At the BEEF-vdW level, F6LiPdRb (11-20) [P312] (5.2 Å film) (remark: doubtful: it includes the strain energy of another functional's geometry) shows a γ_surf of 0.71 J m⁻². According to r2SCAN meta-GGA, AlB2-type B2U has a lattice constant a of 3.076 Å and a cell parameter along the c axis of 4.022 Å. In experiments on it, a = 3.131, c = 3.987 Å (AlB2 type).